First-principles data

aqueous [Zr(C$_{7}$H$_{3}$NO$_{4}$)(OH)$_{2}$(H$_{2}$O)$_{2}$] complex, pentagonal bipyramidal, singlet, ligand bound by 2 carboxyl O and 1 ring N; ligand, in any protonation state: dipicolinate; B3LYP-D4/C-PCM with no outer waters; longest bond length from Zr to water: 2.337 Å
monoclinic hafnium(IV) oxide (space group P2$_{1}$/c), Zr$_\text{Hf}$-O$_\text{i}$ pair, charge +1, spin 1/2, about C1 symmetry, nucleus: Zr with 8 O at 2.10 to 2.29 Å, part of the defect, 2.18 Å from the atom with the most spin; HSE06 hybrid DFT (remark: this charge is never the stable one; the sign means little, as η is near 1); quadrupole coupling eQVzz/h of ⁹¹Zr: 33.0 MHz; field-gradient asymmetry η: 0.94
second transition state in the aqueous cleavage of the Si-Cl bond of SiH(SiH3)2-Cl (a cluster model of silicon after a halogen's etch) by HF, 3 further explicit waters, etchant at 1 mol/L, associative path; at this point: H transfer; ωB97M-V/SMD//B3LYP-D4; Si-Cl Wiberg bond order (bond to the leaving group): 0.20; intrinsic atomic orbital charge on the central Si: 0.65 e; intrinsic atomic orbital charge on the leaving Cl: -0.68 e
fluorinated tetragonal (rutile) GeO$_{2}$(110) with surface densities of 5.6 nm⁻² terminal F and 5.6 nm⁻² bridging F, etch step *GeF + *O + HF(g) + HF(g) → *GeF-F + *O-H + HF(g) (HF splitting its H-F bond over GeF and O, with a second HF as the proton's relay), 1.07 nm² cell; RPBE//r2SCAN+rVV10 (remark: not checked against measurements; other bonds change too; sensitive to the slab's thickness); reaction energy (from the separated reactants to the separated products): 1.19 eV; reaction energy (from the separated reactants to the adsorbed products, before desorption): 1.20 eV; desorption energy of the gaseous product: -0.02 eV
a-Al$_{2}$O$_{3}$/a-InGaZnO$_{4}$ stack, In atom (bonded to 4 O at 2.03 to 2.17 Å; 3.7 Å from the defect's centre; 0.5 Å into the amorphous InGaZnO4 from the interface) at an O vacancy with added N (charge +5; 3.5 Å into the amorphous InGaZnO4 from the interface) in a stack; PBEsol ΔSCF on HSE06 geometries (remark: atoms' shifts narrowly missed their lab check; one small model of the interface; includes a wider rearrangement of the stack; an unsure alignment; atoms move off their sites; the defect has rebonded away from its first site; a final state kept from drawing electrons into an empty level); core-level In 3d binding-energy shift (relative to the same atom without the defect): 0.88 eV; initial-state part of the In 3d shift (relative to the same atom without the defect): 1.02 eV; final-state (screening) part of the In 3d shift (relative to the same atom without the defect): -0.14 eV
(10$\bar{1}$0)-cut slab of B4 (wurtzite, P63mc) AlN with 6 cationic layers and vacuum on both sides, 3×2 cell, bare, doped with 1 Lu for Al per 92 Å² cell, dopants in the second cation layer; r2SCAN+rVV10 (remark: not checked against measurements; the k-mesh can miss a band edge; 4f levels left out); ionisation energy (face near the dopants): 5.66 eV; ionisation energy (far face): 5.85 eV; electron affinity (face near the dopants): 2.61 eV; electron affinity (far face): 2.80 eV; calculated band gap (counting any surface states): 3.05 eV
amorphous oxide with a metal composition of In:Ga:Zn = 1:4:1, Ga atom (neighbours O at 1.93, 1.99, 2.03 and 2.05 Å; H at 1.82 Å; nearest metal Ga at 2.97 Å; 1.67 Å from the defect) at an O vacancy holding one H (charge 0; as H on metal; the missing O was bonded to 2 Ga; nearest metals Ga at 1.7 Å, Ga at 2.1 Å, Ga at 2.7 Å, Zn at 2.8 Å and Zn at 3.1 Å); r2SCAN meta-GGA (remark: not checked against measurements; a learned potential made the glass; it may ionize in a larger cell; this method's Ga and In couplings were 30 to 70% too small in two measured radicals; the isotropic part lacks core polarization; this form is never the stable one in HSE06); isotropic ⁶⁹Ga hyperfine coupling: 827 MHz; principal ⁶⁹Ga hyperfine value (smallest in size): 791 MHz; principal ⁶⁹Ga hyperfine value (middle in size): 798 MHz; principal ⁶⁹Ga hyperfine value (largest in size): 894 MHz
a shorted capacitor of wurtzite Al0.86B0.14N (0001) between N-ended VN(111) electrodes, 8 cation planes thick, ordered alloy with zigzag chains of the rarer cation, rock-salt VN strained to fit the film, single domain; RPBE on r2SCAN+rVV10 geometries (remark: not checked against measurements; an electrode reconstructed; an interface reacted; sensitive to spin); out-of-plane electric field in the film (negative if it opposes the polarization): -1.1 MV/cm
bare C54-TiSi2(001), Br atom (bonded to Ti, and to Ti of the surface; Br-Ti 2.52 Å, Br-surface Ti 2.58 Å; one of 2 alike) of intact adsorbed TiBr4, coverage 0.64 per nm²; r2SCAN+rVV10 (remark: the thin slab distorts; the surface is metastable, as it has a lower form; partly dissociated, with a bond stretched by over 18%); height above the adsorbate-free surface's top heavy atom: 2.6 Å
bixbyite In2O3 (space group Ia-3), Mo on In's site next to N on O's site, charge +1, C1 symmetry, local vibrational mode: the 2nd highest of 2, in a phonon gap; r2SCAN meta-GGA (remark: its lab check passed, but had no case like this; may lie within the host's longitudinal optical band); isotope shift of the harmonic wavenumber (¹⁵N in place of ¹⁴N at the defect's N): -1.3 cm-1
surface formed by adsorbing HCl on bare Cu$_{2}$O(111) at an areal density of 2.4 nm⁻², 1.24 nm² cell; r2SCAN+rVV10 (remark: a rebuilt layer, which a real surface needn't reach); highest occupied level of the slab's upper half (relative to vacuum): -4.95 eV; lowest unoccupied level of the slab's upper half (relative to vacuum): -3.60 eV
amorphous InZnO_x (In/Zn = 5/1), O atom (bonded to 4 In; 2.92 Å from the defect) at an O vacancy (charge +2; the missing O was bonded to 3 In; nearest metals In at 1.9 Å, In at 2.1 Å, In at 3.0 Å, In at 3.6 Å and In at 3.7 Å); LAK on r2SCAN geometries (remark: such values missed their lab check; a learned potential made the glass; includes a lasting rearrangement of the glass); quadrupole coupling C_Q of ¹⁷O: 1.69 MHz